Within r2SCAN, Sc4As3Se (Pm-3m) is found to have a ΔEf of -1.69 eV per atom. Within HSE06, WAl2C2 (P63/mmc) is found to have a ΔEf of -0.03 eV per atom. IrSbS3 (Pnma) was studied in r2SCAN, where its ΔEf equals -0.43 eV per atom. CuP2Se (C2/m) was studied in r2SCAN, where its ΔEf equals -0.13 eV per atom.